## Hf2Pt2Se7Te (P3m1)
HISS+SOC results
calculated band gap: 0.37 eV

## AgCuZn4 (No. 123)
MACE-MPA-0 (machine-learned potential) results
energy of formation: 0.08 eV/atom

## ZrHfTiO (Immm)
MACE-MPA-0 (machine-learned potential) results
volume: 16.2 Å³/atom

## NbVAu2 (No. 123), -1.5% (110) biaxial strain
r2SCAN meta-GGA results
lowest optical phonon at the zone centre (negative if imaginary): 79.81 cm⁻¹

## ScRh3 (No. 221), in the unit cell of TaRh3
r2SCAN meta-GGA results
density of states within about 0.2 eV of the Fermi level: 0.782 states/eV per atom
mean Fermi velocity: 4.505 10⁵ m/s

## Hf4RhAg (No. 123)
r2SCAN meta-GGA results
density of states within about 0.2 eV of the Fermi level: 0.516 states/eV per atom
Drude plasma energy (mean over directions): 3.762 eV
Drude plasma energy (in the basal plane): 4.284 eV
Drude plasma energy (along c): 2.396 eV
resistivity times mean free path, ρλ (mean over directions): 16.69 10⁻¹⁶ Ω m²
resistivity times mean free path, ρλ (in the basal plane): 12.73 10⁻¹⁶ Ω m²

## In7Al (Fm-3m)
DFT (PBEsol) results
volume: 24.5 Å³/atom

## IrGe2 (No. 58)
HISS results
volume: 16.7 Å³/atom

## AgAlSiTe4 (I-4)
PET-OMAD-S (machine-learned potential) results
volume: 29.6 Å³/atom

## Ti2Mn3Fe (No. 166)
r2SCAN meta-GGA results
remark: doubtful
energy of formation: -0.13 eV/atom

## YAu3B2 (No. 191)
DFT (PBEsol) results
resistivity times mean free path, ρλ (in the basal plane): 11.93 10⁻¹⁶ Ω m²
resistivity times mean free path, ρλ (along c): 7.102 10⁻¹⁶ Ω m²
Poisson's ratio (Hill average): 0.357
longitudinal speed of sound in a polycrystal: 4.282 km/s
transverse speed of sound in a polycrystal: 2.020 km/s
elastic Debye temperature: 273.5 K

## Sc2SbTe (No. 187), in the unit cell of Sc2SbSe
r2SCAN meta-GGA results
resistivity from phonons at 300 K (in the basal plane): 20.15 μΩ cm
resistivity from phonons at 300 K (along c): 14.46 μΩ cm
electron-phonon coupling constant λ: 0.172
electrons' mean free path at 300 K: 11.71 nm